| Compound | Case | Functional | Remark | Result |
|---|---|---|---|---|
| O interstitial defect in amorphous InGaZnO4 | at a site where it rests at charge 0 as a peroxide ion, with O bonded to Ga at 1.94 Å, Ga at 2.32 Å, and O bonded to Ga at 1.89 Å, Zn at 2.27 Å, Zn at 2.36 Å | DD-PBE0 | a learned potential made the glass; not checked against measurements, and a related check on crystals missed; a single hole may be bound too weakly; one site in one model | (-1/0) acceptor level below the conduction band 0.93 eV; (-2/-1) double acceptor level below the conduction band 2.11 eV; (-1/0) acceptor level above the valence band 2.60 eV; (-2/-1) double acceptor level above the valence band 1.42 eV |
| NMe3 adsorbed on amorphous SiO2 with 4.1 Si-CH3 per nm² | coverage 0.69 per nm², intact | r2SCAN+rVV10 | not checked against measurements; one small patch, and a learned potential made the glass | adsorption energy, defined as E(adsorbate/surface) − E(surface) − E(free adsorbate) -0.52 eV |